Calculated properties

| Formula | Case | Theory | Remark | Result |
|---|---|---|---|---|
| hydroxylated bixbyite In2O3(111), with 3.4 bridging OH per nm² | reaction O-H* + GaMe3 → O-GaMe2* + CH4 (first ligand exchange), 1.78 nm² cell | rev-vdW-DF2//r2SCAN+rVV10 | not checked against measurements | ΔE<sub>ads</sub> before reaction (negative if bound) -1.14 eV; reaction energy after desorption of the gaseous product, relative to the separated reactants -1.41 eV; energy of reaction from isolated reactants to isolated products, at the best site identified -1.93 eV; reaction energy from separated reactants to adsorbed products, before desorption -1.59 eV; desorption energy of the volatile product 0.18 eV |
| otherwise H-covered 2×1 surface of 3C-SiC(001) | reaction SiCl4(g) → SiCl3* + Cl* (dissociative adsorption) at the two atoms of one dimer (bare Si and bare Si), cell cross-section 1.52 nm² parallel to the surface | RPBE//r2SCAN+rVV10 | not checked against measurements | ΔE<sub>ads</sub> before reaction (negative if bound) 0.35 eV; reaction energy ΔE, separated reactants → product -1.47 eV |
| hydroxylated monoclinic ZrO<sub>2</sub>(-111) with 4.5 bridging OH/nm² | reaction O-H* + ZrBr4 → O-ZrBr3* + HBr (first ligand exchange), cell cross-section 1.33 nm² parallel to the surface | HSE06-D3(BJ)//r2SCAN+rVV10 | not checked against measurements | ΔE<sub>ads</sub> before reaction (negative if bound) -3.63 eV; reaction energy after desorption of the gaseous product, relative to the separated reactants -2.42 eV; reaction energy from separated reactants to adsorbed products, before desorption -3.21 eV; desorption energy of the volatile product 0.79 eV |
| amorphous SiO<sub>2</sub> surface with an F coverage of 4.1 nm⁻² | etch step (*O)SiF3 + CF3(g) → *O• + SiF3(CF3)(g) (CF3• breaking the last Si-O back bond, from the Si side; once the site has reacted with 2 HF), starting geometry around one Si atom: Si-F bonds of 1.56, 1.57 and 1.57 Å, Si-O bond of 1.60 Å, in a cell of 1.45 nm² | RPBE//r2SCAN+rVV10 | not checked against measurements; one patch of a glass that a learned potential made; one site of one small amorphous model; the surface is metastable, as it has a lower form | adsorption energy of the reactant in the initial state, negative when bound 0.38 eV; energy of reaction at the most favorable site found, from isolated reactants to desorbed products 1.90 eV |
| hydrogen-passivated germanium (001) surface with 2×1 periodicity | reaction Si2H6(g) + H* → SiH3* + SiH4(g) (exchange with a surface group; the molecule's Si atom gives one of its own H atoms to the leaving group, and takes the surface's) at a surface Sn atom next to Ge, cell cross-section 2.56 nm² parallel to the surface | RPBE//r2SCAN+rVV10 | not checked against measurements | ΔE<sub>ads</sub> before reaction (negative if bound) 0.33 eV; reaction energy after desorption of the gaseous product, relative to the separated reactants -0.34 eV; reaction energy from separated reactants to adsorbed products, before desorption -0.19 eV; desorption energy of the volatile product -0.15 eV |
| clean GaN(0001)-2×2 with Ga adatoms | reaction B(C2H5)3(g) → B(C2H5)2* + C2H5* (dissociative adsorption; B(C2H5)2 goes to the Ga adatom and C2H5 to the Ga rest atom) at an adatom and the nearest rest atom (bare Ga and bare Ga), 1.05 nm² cell | ωB97M-V//r2SCAN+rVV10 | not checked against measurements | ΔE<sub>ads</sub> before reaction (negative if bound) -1.03 eV; reaction energy ΔE, separated reactants → product -0.76 eV |
| bare Mo(110) facet | reaction Cu(acac)2 → Cu(acac)* + acac* (dissociative adsorption), cell cross-section 1.12 nm² parallel to the surface | r2SCAN+rVV10 | not checked against measurements; a bond of the adsorbed molecule has already changed | ΔE<sub>ads</sub> before reaction (negative if bound) -5.87 eV |
| β-Si3N4(0001) with 6.0 NH2 and 6.0 NH per nm² | reaction N-H* + Sn(iPr)(NMe2)3 → N-Sn(iPr)(NMe2)2* + HNMe2 (first ligand exchange), 1.50 nm² cell | rev-vdW-DF2//r2SCAN+rVV10 | not checked against measurements | pre-reaction adsorption energy (negative = energetically favorable) -0.83 eV; ΔE from infinitely separated reactants to infinitely separated products -0.48 eV; energy of reaction ΔE<sub>r</sub> at the most favourable site studied (reactants and products both separated) -0.60 eV; reaction energy from isolated reactants to adsorbed products (before desorption) -0.02 eV |
| clean GaAs (110) | reaction CBr4(g) → CBr3* + Br* (dissociative adsorption; CBr3 goes to the As atom and Br to the Ga atom) at two top atoms that face each other across a trough (bare Ga and bare As), cell cross-section 1.35 nm² parallel to the surface | r2SCAN+rVV10 | not checked against measurements | ΔE<sub>ads</sub> before reaction (negative if bound) -0.65 eV; reaction energy ΔE, separated reactants → product -1.76 eV |
| Si0.5Ge0.5(100)-(2×1), with one H on each dimer atom | etch step (*GeH)(*Si)2SiH + HF(g) → (*Si)2SiHF + *GeH2 (HF breaking the Si-Ge dimer bond), at the Si that starts bonded to H at 1.49, Si at 2.35, Si at 2.36 and Ge at 2.46 Å, whose 2.46 Å bond breaks, 1.22 nm² cell | rev-vdW-DF2//r2SCAN+rVV10 | not checked against measurements; one random arrangement of the alloy | energy of adsorption before reaction (negative = favourable) -0.21 eV |
| CuCl (110) surface | ligand transfer Cl* + HI → I* + HCl, which hands I to a top Cu atom (originally bonded to 3 Cl), simulation cell with a 1.60 nm² cross-section parallel to the surface | HSE06-D3(BJ)//r2SCAN+rVV10 | not checked against measurements; the whole slab distorted, so it may not be the real surface | adsorption energy of the reactant in the initial state, negative when bound -0.56 eV; ΔE<sub>r</sub> from isolated reactants to desorbed products -0.65 eV; reaction energy from the separated reactants to the adsorbed products, before desorption -0.22 eV; reaction energy from the separated reactants to the separated products, in the surface's lowest form found -0.68 eV |
| hydroxylated wurtzite ZnO (0001) bearing 5.6 bridging OH/nm² | reaction O-ZnCl* + H2O → O-Zn(OH)* + HCl (co-reactant's ligand exchange; following O-H* + ZnCl2 → O-ZnCl* + HCl; the grafted Zn is bonded to one O and one OH of the surface), calculated in a cell of 1.08 square nanometers | rev-vdW-DF2//r2SCAN+rVV10 | not checked against measurements; includes a rearrangement of the surface; the polar slab has an unscreened field; the reference surface relaxed to a lower form; the surface rearranged as it relaxed | pre-reaction adsorption energy (negative = energetically favorable) -1.35 eV |